Relaxed structures from a DFT study of these cases:
- an N vacancy with added H near the interface of Si3N4 on the polar faces of GaN
- an N vacancy near the interface of Si3N4 on the polar faces of GaN

They can include metastable forms and reference structures, such as a clean host or a free molecule. Learned potentials proposed many of the starting structures, and made any amorphous part.

A periodic cell (Ga75H22N145Si50, charge +2), relaxed in r2SCAN:
292
Lattice="11.4786 0 0 -0.4415 11.4701 0 -0.2932 -0.2245 23.9293" pbc="T T T"
H 7.206 10.31 0.045
N 10.18 1.207 0.48
N -0.002 6.586 0.567
N 9.156 4.381 0.68
N 1.699 0.411 0.849
N 6.994 1.955 0.803
N 6.126 4.989 0.777
N 2.165 8.835 0.837
N 10.544 9.614 0.792
N 4.328 11.077 0.824
N 3.828 2.696 0.883
N 0.745 3.531 0.873
N 3.044 5.756 0.856
N 8.3 7.346 0.938
N 5.261 8.068 0.897
N 7.422 10.395 1.028
Ga 8.74 2.48 1.263
Ga 9.241 10.953 1.331
Ga 0.412 1.645 1.397
Ga 5.693 3.166 1.413
Ga 10.925 4.842 1.435
Ga 4.735 6.255 1.423
Ga 1.769 7.006 1.362
Ga 10.126 7.826 1.364
Ga 0.844 10.165 1.395
Ga 6.549 0.272 1.488
Ga 3.376 0.882 1.485
Ga 2.57 4.074 1.483
Ga 7.841 5.554 1.47
Ga 3.914 9.32 1.504
Ga 6.996 8.605 1.565
N 8.8 2.501 3.277
N 10.961 4.823 3.35
N 1.689 7.083 3.349
N 10.106 7.842 3.319
N 9.226 10.932 3.306
N 6.541 0.198 3.428
N 3.478 0.943 3.425
N 0.364 1.731 3.359
N 5.658 3.261 3.372
N 2.568 4.001 3.42
N 7.876 5.547 3.386
N 4.81 6.316 3.388
N 3.91 9.36 3.419
N 0.82 10.118 3.367
N 7.003 8.61 3.468
Ga 1.687 0.443 3.998
Ga 10.094 1.234 3.993
Ga 7.017 2.004 3.965
Ga 3.905 2.736 4.027
Ga 0.802 3.505 4.004
Ga 9.207 4.265 3.988
Ga 6.102 5.031 4.017
Ga 3.021 5.805 3.983
Ga -0.053 6.595 4.014
Ga 8.352 7.331 4.015
Ga 2.122 8.854 4.018
Ga 10.536 9.642 3.974
Ga 7.464 10.423 4.008
Ga 5.231 8.081 4.055
Ga 4.348 11.153 4.06
N 7.014 2.005 5.934
N 9.218 4.285 5.938
N 3.027 5.813 5.948
N 10.539 9.654 5.932
N 1.696 0.466 5.966
N 10.102 1.237 5.957
N 3.909 2.756 5.98
N 0.814 3.52 5.959
N 6.122 5.045 5.961
N -0.063 6.586 5.963
N 8.35 7.35 5.956
N 5.235 8.104 5.991
N 2.135 8.879 5.97
N 7.466 10.423 5.96
N 4.349 11.169 6.004
Ga 6.57 0.224 6.573
Ga 3.453 0.981 6.607
Ga 0.389 1.743 6.616
Ga 8.772 2.505 6.577
Ga 5.678 3.26 6.583
Ga 2.581 4.034 6.591
Ga 10.982 4.793 6.586
Ga 7.89 5.563 6.559
Ga 4.789 6.308 6.583
Ga 1.715 7.088 6.58
Ga 10.109 7.886 6.584
Ga 7.016 8.633 6.556
Ga 3.901 9.379 6.592
Ga 0.817 10.161 6.603
Ga 9.232 10.925 6.59
N 6.565 0.225 8.54
N 8.772 2.521 8.533
N 5.675 3.27 8.541
N 10.994 4.799 8.544
N 7.89 5.588 8.506
N 4.798 6.311 8.535
N 1.719 7.096 8.528
N 10.117 7.924 8.539
N 7.017 8.648 8.508
N 3.905 9.377 8.541
N 3.459 0.997 8.57
N 0.41 1.751 8.596
N 2.586 4.04 8.558
N 0.831 10.175 8.578
N 9.244 10.939 8.552
Ga 9.209 4.318 9.126
Ga 6.137 5.049 9.144
Ga -0.059 6.609 9.108
Ga 8.351 7.374 9.102
Ga 5.253 8.101 9.089
Ga 7.472 10.431 9.12
Ga 4.337 11.171 9.117
Ga 10.106 1.26 9.171
Ga 7.005 2.014 9.155
Ga 3.909 2.782 9.198
Ga 0.844 3.537 9.235
Ga 3.029 5.818 9.177
Ga 2.136 8.873 9.17
Ga 10.563 9.697 9.248
Ga 1.724 0.467 9.261
N -0.086 6.643 11.031
N 8.358 7.413 11.045
N 5.283 8.087 11.045
N 10.096 1.296 11.114
N 6.999 2.01 11.126
N 9.188 4.366 11.064
N 6.147 5.044 11.107
N 3.036 5.832 11.135
N 2.151 8.843 11.127
N 7.481 10.443 11.09
N 4.312 11.134 11.069
N 3.914 2.801 11.173
N 0.844 3.562 11.249
N 1.761 0.46 11.276
N 10.586 9.763 11.286
Ga 6.522 0.202 11.612
Ga 10.953 4.88 11.649
Ga 7.028 8.655 11.579
Ga 3.937 9.323 11.616
Ga 8.778 2.582 11.694
Ga 7.878 5.661 11.703
Ga 4.817 6.313 11.691
Ga 1.654 7.051 11.716
Ga 10.113 7.932 11.72
Ga 3.545 1.004 11.78
Ga 0.378 1.744 11.847
Ga 5.691 3.279 11.758
Ga 9.193 11.045 11.8
Ga 2.616 4.092 11.922
Ga 0.949 10.124 11.961
H 4.133 1.185 13.425
H 0.233 1.504 13.382
N 6.307 -0.029 13.474
N 8.842 2.931 13.568
N 10.722 5.19 13.586
N 5.062 6.259 13.629
N 1.349 7.067 13.639
N 10.007 7.863 13.634
N 7.029 8.646 13.631
N 4.043 8.792 13.593
N 8.038 5.875 13.652
N 9.063 -0.08 13.82
N 5.622 3.245 13.825
N 2.98 4.331 13.805
N 1.59 9.77 13.882
H -0.092 4.516 14.001
H 4.119 9.753 13.957
H 6.592 3.468 14.072
Si 9.065 4.581 14.087
Si 8.434 7.493 14.178
Si 5.434 7.812 14.183
Si 7.1 10.5 14.166
Si 4.585 4.736 14.33
Si -0.249 6.814 14.258
Si 2.377 8.26 14.257
Si 5.633 1.31 14.413
H 0.453 2.617 14.416
H 9.394 10.972 14.392
Si 8.778 1.624 14.699
N 0.548 3.349 15.128
Si 0.974 10.502 15.24
Si 2.158 3.913 15.261
N 7.185 1.553 15.402
N 1.682 0.696 15.55
N 10.745 10.63 15.646
N 9.165 4.3 15.744
N 3.002 7.706 15.819
N 4.85 0.524 15.853
N 10.111 1.756 15.85
N 3.34 2.811 15.926
N 8.415 7.894 15.877
N 5.588 8.154 15.901
N 6.98 10.417 15.874
N -0.431 6.775 16.016
Si 10.579 3.399 16.125
N 4.596 5.047 16.073
Si -0.018 0.771 16.249
Si 3.18 1.18 16.292
H 9.059 5.082 16.378
N 1.865 5.263 16.354
Si 6.602 0.367 16.514
Si 7.098 8.818 16.481
Si 3.3 6.133 16.599
Si 4.159 8.637 16.67
N 1.362 9.75 16.803
Si 9.777 7.582 16.911
H 1.519 8.756 16.9
Si 4.383 3.569 17.05
Si 0.424 5.698 17.177
H 6.525 2.721 17.328
Si -0.274 10.144 17.269
N 11.011 4.16 17.579
N 5.612 2.546 17.749
H 6.702 6.143 17.818
N 10.328 8.898 17.929
N -0.021 0.287 17.977
N 2.789 1.238 17.957
N 9.31 6.421 18.076
N 7.111 0.405 18.194
N 3.742 6.594 18.244
N 7.143 8.984 18.151
H 2.388 0.395 18.345
N 3.325 3.967 18.333
N 0.528 6.684 18.629
H 8.699 1.964 18.792
Si 7.818 6.005 18.778
Si 3.675 8.187 18.907
Si 7.518 10.528 18.914
Si 2.624 2.575 19.008
Si 9.947 3.831 18.99
Si 5.929 1.36 19.129
N 9.649 2.147 19.104
N 8.217 4.399 19.258
Si 10.492 0.684 19.419
Si 3.789 5.228 19.388
Si 10.478 6.441 19.373
N 9.124 10.685 19.5
Si 10.171 9.25 19.644
Si 6.58 8.313 19.663
N 2.213 8.557 19.69
N 5.023 0.006 19.878
N 1.174 2.833 19.953
N 4.911 8.429 19.983
N 5.302 4.705 20.122
N 10.78 4.879 20.059
Si 1.493 7.022 20.097
N 7.396 6.931 20.219
N 3.724 2.249 20.26
N 2.322 5.512 20.307
N 9.859 7.73 20.309
N 6.797 9.924 20.346
N 6.416 2.39 20.439
Si 7.029 4.004 20.415
N 2.159 0.211 20.543
Si 0.92 4.437 20.626
N 0.035 9.775 20.637
Si 1.778 9.955 20.707
Si 4.957 10.001 20.807
Si 3.779 0.649 20.861
Si 4.899 3.198 20.896
Si 1.143 1.484 21.119
H -0.334 10.616 21.113
N 11.02 0.847 21.191
Si 8.658 7.36 21.479
N 0.633 7.239 21.644
H 0.162 8.144 21.583
N 3.273 9.986 21.695
Si 7.363 10.138 21.973
N 7.306 4.308 22.14
N 8.411 0.302 22.191
N 0.638 4.729 22.328
N 8.224 8.736 22.342
N 9.473 5.99 22.366
N 5.632 10.246 22.428
N 4.121 0.947 22.519
Si 9.834 1.224 22.542
N 10.078 2.975 22.538
N 4.521 3.602 22.5
H 5.434 6.109 22.532
H 7.609 0.826 22.559
N 1.669 2.256 22.573
Si -0.249 6.149 22.702
Si 8.916 4.35 22.832
Si 5.756 4.734 22.967
Si 4.129 10.858 23.026
Si 3.41 2.383 23.1
Si 0.337 3.273 23.092
H 1.93 8.607 23.746
H 10.182 9.376 23.701
H 5.001 7.884 23.806
H 7.96 7.266 23.857

A periodic cell (Ga75H22N145Si50), relaxed in r2SCAN:
292
Lattice="11.4786 0 0 -0.4415 11.4701 0 -0.2932 -0.2245 23.9293" pbc="T T T"
H 7.199 10.316 0.039
N 10.174 1.204 0.48
N -0.009 6.581 0.563
N 9.151 4.378 0.678
N 6.988 1.954 0.81
N 6.12 4.987 0.774
N 2.159 8.83 0.83
N 10.537 9.609 0.787
N 4.325 11.068 0.819
N 1.692 0.406 0.857
N 3.818 2.691 0.882
N 0.737 3.526 0.868
N 3.038 5.753 0.861
N 8.293 7.342 0.932
N 5.255 8.064 0.89
N 7.415 10.393 1.023
Ga 8.738 2.477 1.251
Ga 9.234 10.951 1.321
Ga 0.404 1.643 1.39
Ga 5.682 3.166 1.401
Ga 10.919 4.841 1.425
Ga 4.731 6.25 1.414
Ga 1.758 7.002 1.352
Ga 10.12 7.819 1.354
Ga 0.836 10.158 1.387
Ga 6.539 0.268 1.479
Ga 3.375 0.876 1.473
Ga 2.56 4.066 1.474
Ga 7.835 5.55 1.46
Ga 3.908 9.316 1.495
Ga 6.99 8.603 1.554
N 8.795 2.499 3.273
N 10.956 4.821 3.344
N 1.682 7.081 3.342
N 10.1 7.84 3.313
N 9.22 10.929 3.3
N 6.535 0.196 3.421
N 3.473 0.94 3.418
N 0.358 1.729 3.356
N 5.651 3.26 3.366
N 2.561 3.999 3.414
N 7.87 5.545 3.38
N 4.805 6.314 3.382
N 3.904 9.356 3.412
N 0.813 10.113 3.361
N 6.997 8.608 3.459
Ga 1.682 0.44 3.991
Ga 10.088 1.232 3.99
Ga 7.011 2.002 3.957
Ga 3.898 2.733 4.021
Ga 0.796 3.504 4
Ga 9.202 4.263 3.983
Ga 6.096 5.029 4.012
Ga 3.015 5.803 3.976
Ga -0.059 6.593 4.01
Ga 8.346 7.33 4.01
Ga 2.116 8.851 4.014
Ga 10.529 9.639 3.97
Ga 7.459 10.421 4.003
Ga 5.226 8.079 4.05
Ga 4.343 11.151 4.054
N 7.009 2.004 5.926
N 9.213 4.286 5.932
N 3.022 5.813 5.94
N 8.344 7.35 5.95
N 10.532 9.653 5.927
N 1.69 0.464 5.958
N 10.096 1.235 5.951
N 3.902 2.755 5.972
N 0.809 3.519 5.953
N 6.117 5.046 5.954
N -0.068 6.586 5.958
N 5.23 8.105 5.983
N 2.131 8.878 5.962
N 7.461 10.423 5.953
N 4.345 11.168 5.994
Ga 6.564 0.223 6.575
Ga 3.448 0.978 6.608
Ga 0.385 1.742 6.616
Ga 8.767 2.505 6.574
Ga 5.672 3.26 6.581
Ga 2.576 4.034 6.592
Ga 10.978 4.793 6.587
Ga 7.884 5.563 6.559
Ga 4.783 6.309 6.583
Ga 1.711 7.089 6.582
Ga 10.103 7.886 6.586
Ga 7.01 8.634 6.559
Ga 3.896 9.38 6.594
Ga 0.812 10.159 6.604
Ga 9.226 10.923 6.593
N 6.559 0.226 8.534
N 8.771 2.523 8.523
N 5.668 3.273 8.531
N 10.992 4.801 8.539
N 7.885 5.59 8.501
N 4.793 6.314 8.528
N 1.717 7.098 8.523
N 10.11 7.924 8.535
N 7.011 8.651 8.503
N 3.9 9.379 8.532
N 9.238 10.938 8.549
N 3.453 0.993 8.56
N 0.405 1.753 8.587
N 2.582 4.043 8.55
N 0.825 10.169 8.568
Ga 9.206 4.321 9.13
Ga 6.129 5.052 9.148
Ga -0.06 6.614 9.114
Ga 8.343 7.378 9.11
Ga 5.246 8.106 9.102
Ga 7.464 10.433 9.135
Ga 4.33 11.171 9.139
Ga 10.102 1.26 9.176
Ga 7.002 2.018 9.15
Ga 3.901 2.776 9.205
Ga 0.843 3.537 9.241
Ga 3.026 5.82 9.187
Ga 2.136 8.876 9.184
Ga 1.718 0.461 9.266
Ga 10.56 9.698 9.26
N -0.084 6.649 11.028
N 8.349 7.417 11.043
N 5.278 8.093 11.039
N 10.092 1.296 11.112
N 7.002 2.026 11.106
N 9.189 4.37 11.06
N 6.142 5.047 11.102
N 3.034 5.838 11.133
N 2.154 8.849 11.128
N 7.471 10.451 11.096
N 4.308 11.139 11.073
N 1.738 0.449 11.241
N 3.904 2.795 11.158
N 0.846 3.565 11.244
N 10.578 9.761 11.282
Ga 6.509 0.225 11.62
Ga 7.016 8.658 11.609
Ga 8.779 2.586 11.7
Ga 5.674 3.276 11.737
Ga 10.957 4.886 11.654
Ga 7.873 5.664 11.712
Ga 4.816 6.326 11.711
Ga 1.657 7.062 11.738
Ga 10.107 7.932 11.729
Ga 3.94 9.332 11.663
Ga 3.508 0.994 11.847
Ga 0.383 1.739 11.842
Ga 9.189 11.044 11.818
Ga 2.628 4.094 11.933
Ga 0.951 10.122 11.989
H 3.791 1.101 13.402
H 0.252 1.514 13.379
N 6.368 0.102 13.488
N 8.869 2.929 13.57
N 10.73 5.199 13.579
N 8.047 5.871 13.648
N 5.086 6.255 13.622
N 1.348 7.072 13.642
N 10.001 7.864 13.634
N 7.031 8.664 13.623
N 4.05 8.783 13.586
N 9.097 -0.087 13.829
N 5.668 3.243 13.814
N 3.005 4.348 13.804
N 1.573 9.758 13.883
H 6.638 3.533 13.993
H -0.077 4.531 14.001
Si 9.084 4.586 14.089
H 4.088 9.699 14.07
Si 8.423 7.505 14.185
Si 7.101 10.517 14.171
Si -0.243 6.827 14.264
Si 5.411 7.797 14.271
Si 2.389 8.255 14.309
H 0.51 2.652 14.428
Si 4.598 4.759 14.351
H 9.425 10.95 14.401
Si 5.837 1.456 14.497
Si 8.862 1.62 14.715
N 0.58 3.406 15.116
Si 2.186 3.975 15.284
Si 1.012 10.492 15.266
N 7.315 1.571 15.482
N 1.728 0.694 15.559
N 10.765 10.657 15.635
N 9.197 4.304 15.743
N 4.943 0.766 15.817
N 10.192 1.778 15.844
N 3.006 7.752 15.839
N 3.328 2.856 15.946
N 8.404 7.888 15.876
N 5.564 8.069 15.941
N 6.969 10.395 15.868
N -0.435 6.777 16.018
Si 10.625 3.424 16.126
N 4.62 5.06 16.079
Si 0.043 0.777 16.256
Si 3.239 1.214 16.265
H 9.079 5.082 16.381
N 1.915 5.313 16.371
Si 6.605 0.331 16.516
Si 7.021 8.764 16.472
Si 3.365 6.238 16.611
Si 4.058 9.102 16.556
N 1.294 9.717 16.822
Si 9.756 7.574 16.906
H 1.572 8.759 16.968
Si 4.387 3.6 17.068
Si 0.467 5.726 17.175
H 6.505 2.67 17.277
Si -0.313 10.129 17.254
N 11.04 4.175 17.585
N 5.632 2.613 17.803
H 6.703 6.13 17.82
N 2.844 1.226 17.945
N 10.277 8.898 17.925
N -0.022 0.28 17.978
N 9.312 6.409 18.079
N 7.154 8.972 18.145
N 7.107 0.398 18.198
H 2.462 0.362 18.303
N 3.759 6.566 18.278
N 3.329 3.952 18.36
N 0.534 6.695 18.637
Si 3.697 8.235 18.741
H 8.709 1.971 18.77
Si 7.816 6.003 18.78
Si 7.511 10.509 18.903
Si 2.639 2.554 19.006
Si 9.955 3.839 18.983
Si 5.935 1.366 19.13
N 9.654 2.152 19.097
N 8.22 4.399 19.272
Si 10.489 0.68 19.404
Si 3.778 5.241 19.385
Si 10.488 6.443 19.369
N 9.116 10.688 19.504
Si 6.545 8.303 19.639
Si 10.16 9.247 19.637
N 2.234 8.551 19.683
N 5.034 0.013 19.895
N 1.175 2.823 19.949
N 4.887 8.432 19.949
N 10.784 4.88 20.063
Si 1.529 7.035 20.09
N 5.297 4.7 20.152
N 7.386 6.932 20.218
N 3.705 2.239 20.294
N 2.317 5.503 20.328
N 9.856 7.725 20.31
N 6.798 9.909 20.342
Si 7.01 4.006 20.407
N 2.156 0.198 20.537
N 6.415 2.382 20.46
Si 0.927 4.436 20.616
N 0.029 9.768 20.626
Si 1.781 9.928 20.669
Si 4.95 9.976 20.783
Si 3.777 0.628 20.868
Si 4.893 3.188 20.901
Si 1.145 1.474 21.106
H -0.331 10.608 21.102
N 11.016 0.847 21.189
Si 8.644 7.359 21.463
N 0.635 7.237 21.646
H 0.162 8.14 21.578
N 3.269 9.991 21.69
Si 7.355 10.121 21.961
N 7.299 4.307 22.145
N 8.409 0.287 22.192
N 0.631 4.72 22.329
N 9.465 5.987 22.367
N 8.223 8.726 22.354
N 5.63 10.226 22.426
H 7.599 0.822 22.522
N 4.114 0.936 22.533
Si 9.83 1.217 22.52
N 10.065 2.968 22.541
N 4.518 3.592 22.513
H 5.42 6.11 22.54
N 1.659 2.243 22.575
Si -0.254 6.146 22.683
Si 8.908 4.35 22.822
Si 5.749 4.731 22.955
Si 4.129 10.842 23.01
Si 3.402 2.374 23.092
Si 0.329 3.265 23.081
H 1.922 8.604 23.738
H 10.169 9.367 23.695
H 7.958 7.27 23.85
H 4.995 7.884 23.799

A periodic cell (Ga75H22N145Si50), relaxed in r2SCAN:
292
Lattice="11.4786 0 0 -0.4415 11.4701 0 -0.2932 -0.2245 23.9293" pbc="T T T"
H 7.196 10.316 0.032
N 10.163 1.203 0.475
N -0.029 6.575 0.575
N 9.135 4.377 0.679
N 6.978 1.956 0.806
N 6.109 4.992 0.771
N 2.148 8.83 0.826
N 10.528 9.608 0.785
N 4.318 11.075 0.816
N 1.683 0.406 0.851
N 3.808 2.697 0.877
N 0.723 3.524 0.871
N 3.025 5.755 0.858
N 8.281 7.344 0.932
N 5.244 8.067 0.886
N 7.406 10.394 1.018
Ga 8.728 2.476 1.248
Ga 1.745 7.002 1.35
Ga 9.225 10.951 1.317
Ga 0.394 1.64 1.388
Ga 5.673 3.169 1.397
Ga 10.904 4.836 1.43
Ga 4.719 6.253 1.411
Ga 10.107 7.82 1.358
Ga 0.827 10.159 1.383
Ga 6.532 0.27 1.476
Ga 3.365 0.881 1.467
Ga 2.548 4.069 1.472
Ga 7.823 5.552 1.46
Ga 3.898 9.321 1.488
Ga 6.98 8.606 1.55
N 8.788 2.5 3.269
N 10.947 4.82 3.346
N 1.674 7.082 3.34
N 10.092 7.841 3.315
N 9.213 10.93 3.296
N 6.529 0.197 3.418
N 3.466 0.942 3.412
N 0.351 1.728 3.353
N 5.644 3.262 3.363
N 2.552 4 3.412
N 7.862 5.547 3.379
N 4.797 6.316 3.378
N 3.897 9.359 3.406
N 0.806 10.115 3.357
N 6.989 8.61 3.456
Ga 1.676 0.441 3.988
Ga 10.081 1.232 3.986
Ga 7.004 2.004 3.954
Ga 3.891 2.735 4.017
Ga 0.788 3.503 3.998
Ga 9.194 4.263 3.982
Ga 6.089 5.032 4.01
Ga 3.008 5.805 3.974
Ga -0.067 6.593 4.009
Ga 8.338 7.332 4.008
Ga 5.218 8.081 4.046
Ga 2.11 8.852 4.009
Ga 10.523 9.641 3.968
Ga 7.452 10.423 4
Ga 4.336 11.153 4.048
N 10.092 1.236 5.947
N 7.006 2.006 5.923
N 9.209 4.287 5.93
N 3.018 5.814 5.937
N 8.34 7.352 5.948
N 10.529 9.654 5.924
N 1.686 0.465 5.955
N 3.898 2.756 5.966
N 0.804 3.519 5.95
N 6.113 5.048 5.951
N -0.072 6.586 5.956
N 5.226 8.106 5.979
N 2.128 8.88 5.956
N 7.457 10.424 5.95
N 4.341 11.17 5.988
Ga 6.56 0.225 6.57
Ga 3.444 0.98 6.604
Ga 0.38 1.742 6.614
Ga 8.764 2.507 6.573
Ga 5.667 3.262 6.576
Ga 2.572 4.033 6.586
Ga 10.973 4.793 6.585
Ga 7.882 5.564 6.556
Ga 4.78 6.311 6.58
Ga 1.707 7.092 6.577
Ga 10.1 7.887 6.583
Ga 7.006 8.635 6.556
Ga 3.892 9.382 6.588
Ga 0.809 10.159 6.602
Ga 9.224 10.925 6.588
N 6.558 0.229 8.529
N 8.772 2.526 8.522
N 5.667 3.275 8.525
N 2.579 4.041 8.543
N 10.99 4.801 8.537
N 7.888 5.59 8.497
N 4.793 6.316 8.526
N 1.717 7.102 8.517
N 10.111 7.924 8.531
N 7.011 8.652 8.501
N 3.901 9.382 8.525
N 9.239 10.94 8.543
N 3.452 0.995 8.555
N 0.402 1.752 8.584
N 0.827 10.169 8.565
Ga 7.003 2.022 9.145
Ga 9.206 4.322 9.135
Ga 6.134 5.052 9.14
Ga -0.058 6.613 9.109
Ga 8.345 7.377 9.105
Ga 5.243 8.11 9.098
Ga 7.466 10.437 9.125
Ga 4.328 11.173 9.134
Ga 10.1 1.26 9.176
Ga 3.9 2.778 9.2
Ga 0.841 3.536 9.238
Ga 3.021 5.819 9.173
Ga 2.14 8.879 9.185
Ga 1.717 0.463 9.263
Ga 10.562 9.699 9.255
N -0.076 6.646 11.022
N 8.357 7.415 11.039
N 5.279 8.097 11.037
N 10.089 1.293 11.114
N 7.006 2.035 11.099
N 9.192 4.372 11.069
N 6.152 5.047 11.093
N 3.028 5.833 11.117
N 2.168 8.852 11.128
N 7.475 10.458 11.085
N 4.31 11.145 11.067
N 1.74 0.452 11.234
N 3.907 2.799 11.154
N 0.845 3.562 11.241
N 10.583 9.761 11.274
Ga 6.513 0.234 11.601
Ga 7.026 8.662 11.585
Ga 8.782 2.586 11.709
Ga 5.677 3.281 11.73
Ga 10.962 4.887 11.659
Ga 7.877 5.669 11.723
Ga 4.809 6.316 11.673
Ga 1.664 7.066 11.732
Ga 10.12 7.929 11.72
Ga 3.95 9.344 11.679
Ga 3.508 0.997 11.844
Ga 0.384 1.736 11.842
Ga 9.193 11.038 11.814
Ga 2.623 4.093 11.925
Ga 0.958 10.125 11.989
H 3.789 1.108 13.397
H 0.244 1.506 13.375
N 6.377 0.123 13.466
N 8.876 2.919 13.584
N 10.743 5.198 13.585
N 5.067 6.235 13.574
N 1.37 7.081 13.633
N 10.032 7.861 13.619
N 7.045 8.674 13.593
N 4.091 8.8 13.615
N 8.062 5.883 13.669
N 5.672 3.248 13.816
N 2.991 4.345 13.8
N 9.093 -0.114 13.855
N 1.596 9.778 13.866
H 6.64 3.55 13.99
H -0.07 4.521 14.006
Si 9.098 4.586 14.1
H 4.13 9.695 14.13
Si 7.075 10.504 14.149
Si 8.461 7.525 14.194
Si 5.452 7.768 14.193
Si 4.581 4.759 14.338
Si -0.218 6.828 14.267
Si 2.403 8.268 14.311
H 9.417 10.906 14.413
Si 5.852 1.464 14.488
H 0.521 2.627 14.45
Si 8.875 1.6 14.726
N 0.577 3.401 15.117
Si 2.179 3.971 15.284
Si 1.058 10.535 15.256
N 1.72 0.752 15.523
N 7.326 1.534 15.486
N 10.826 10.603 15.683
N 4.945 0.78 15.803
N 9.205 4.292 15.753
N 5.829 7.743 15.846
N 2.999 7.775 15.841
N 6.81 10.317 15.826
N 10.201 1.749 15.863
N 3.348 2.878 15.942
N 8.513 7.983 15.869
N -0.41 6.773 16.021
Si 10.632 3.403 16.135
N 4.614 5.107 16.077
H 5.732 6.801 16.227
Si 0.049 0.739 16.285
Si 3.238 1.226 16.252
H 9.112 5.078 16.386
N 1.907 5.306 16.372
Si 6.568 0.309 16.503
Si 7.068 8.736 16.464
Si 3.312 6.279 16.614
Si 3.194 9.379 16.774
N 1.446 9.746 16.786
Si 9.825 7.614 16.917
Si 4.388 3.629 17.07
H 6.495 2.66 17.243
Si 0.466 5.722 17.187
Si -0.135 10.085 17.289
N 11.04 4.17 17.59
N 5.635 2.633 17.792
H 6.712 6.114 17.821
N 2.836 1.261 17.935
N 0.041 0.258 18.009
N 10.387 8.898 17.964
N 9.316 6.434 18.067
N 7.162 8.961 18.131
N 7.087 0.381 18.18
H 2.426 0.412 18.299
N 3.74 6.614 18.275
N 3.328 3.984 18.36
H 8.717 1.958 18.731
N 0.536 6.668 18.662
Si 7.83 6.017 18.777
Si 3.563 8.271 18.778
Si 7.509 10.503 18.894
Si 2.629 2.585 18.999
Si 9.955 3.832 18.983
Si 5.931 1.378 19.116
N 9.658 2.141 19.073
N 8.22 4.412 19.269
Si 10.499 0.671 19.393
Si 3.767 5.275 19.387
Si 10.478 6.441 19.371
N 9.112 10.686 19.491
Si 6.51 8.311 19.615
Si 10.171 9.253 19.657
N 2.165 8.54 19.796
N 5.021 0.038 19.891
N 1.163 2.833 19.944
N 4.846 8.489 19.884
N 5.287 4.721 20.146
N 10.765 4.875 20.073
Si 1.488 7.021 20.145
N 7.36 6.945 20.203
N 3.685 2.26 20.293
N 9.842 7.724 20.311
N 6.782 9.908 20.328
N 6.402 2.4 20.445
Si 7.001 4.022 20.398
N 2.312 5.506 20.352
N 2.143 0.203 20.544
Si 0.913 4.437 20.624
N -0.008 9.777 20.715
Si 1.745 9.939 20.74
Si 4.935 10.002 20.77
Si 3.762 0.65 20.863
Si 4.88 3.207 20.893
Si 1.133 1.485 21.101
N 11.003 0.861 21.184
H -0.376 10.625 21.169
Si 8.624 7.365 21.459
H 0.139 8.139 21.617
N 0.598 7.228 21.685
N 3.259 10.004 21.709
Si 7.342 10.125 21.948
N 7.283 4.311 22.139
N 8.398 0.29 22.18
N 0.608 4.72 22.336
N 8.204 8.73 22.35
N 9.437 5.988 22.373
N 5.621 10.241 22.413
H 7.587 0.824 22.513
N 4.108 0.952 22.527
Si 9.816 1.221 22.514
N 10.046 2.97 22.542
N 4.505 3.606 22.506
H 5.414 6.121 22.542
N 1.647 2.251 22.573
Si -0.288 6.138 22.702
Si 8.889 4.35 22.823
Si 5.738 4.739 22.952
Si 4.124 10.859 23.008
Si 3.391 2.387 23.087
Si 0.312 3.263 23.085
H 1.91 8.6 23.735
H 10.162 9.364 23.692
H 7.95 7.268 23.85
H 4.986 7.885 23.795
